ZnCo3Y2Ge4 [P-4m2] by r2SCAN meta-GGA → ΔEf -0.5 eV atom⁻¹
C22H14O3 [P-1] by r²SCAN+rVV10 → ΔEf -0.1 eV atom⁻¹
InAu3Ca4 [Pmm2] by r2SCAN meta-GGA → ΔEf -0.7 eV atom⁻¹
KNaBi2Ti4O12 [Amm2] by r2SCAN meta-GGA → ΔEf -2.6 eV atom⁻¹
Zr5Ge2Si2 [Cmce] by r2SCAN meta-GGA → ΔEf -0.9 eV atom⁻¹
LaS2Br2 [C2/m] by r²SCAN+rVV10 → ΔEf -1.5 eV atom⁻¹
C12N2Br2F8 [P21/c] by r²SCAN+rVV10 → ΔEf -0.5 eV atom⁻¹
C14H12Cl4Sn [C2/c] by r²SCAN+rVV10 → ΔEf -0.1 eV atom⁻¹
PuGaNa2Br6 [R3] by r²SCAN+rVV10 → ΔEf -1.6 eV atom⁻¹
Cs2NbCl6 [I4/mmm] by r²SCAN+rVV10 → ΔEf -2.1 eV atom⁻¹; vs expt.: Cs2NbCl6 (Fm-3m): formation enthalpy = -1663 kJ/mol
AgCaSi [P-6m2] by r2SCAN meta-GGA → ΔEf -0.4 eV atom⁻¹
Bi4Rh [Ia-3d] by r²SCAN+rVV10 → ΔEf -0.1 eV atom⁻¹
Sn2IrY [Cmcm] by r2SCAN meta-GGA → ΔEf -0.7 eV atom⁻¹
Ir3RuV4 [Pmc21] by r2SCAN meta-GGA → ΔEf -0.5 eV atom⁻¹
W3Nb2Ta3 [Immm] by r2SCAN meta-GGA → ΔEf 0.0 eV atom⁻¹
Sr3Al2MoO9 [P-3m1] by r2SCAN meta-GGA → ΔEf -3.1 eV atom⁻¹
K3Cr(PO4)2 [C2/m] by r²SCAN+U → ΔEf -2.5 eV atom⁻¹
BiErTl2S4 [P2/m] by r²SCAN+rVV10 → ΔEf -1.1 eV atom⁻¹
KAu4Sn6 [Fddd] by r2SCAN meta-GGA → ΔEf -0.2 eV atom⁻¹
C5H4IN2O2Rh [P21/c] by r²SCAN+rVV10 → ΔEf -0.3 eV atom⁻¹
K2Pd2Tl [R-3m] by r²SCAN+rVV10 → ΔEf -0.1 eV atom⁻¹
Zn2Pd3Ni [Cmmm] by r2SCAN meta-GGA → ΔEf -0.4 eV atom⁻¹
Cd3RhY10 [P63/mmc] by r2SCAN meta-GGA → ΔEf -0.4 eV atom⁻¹
MgLa3 [Pm-3m] by r2SCAN meta-GGA → ΔEf 0.0 eV atom⁻¹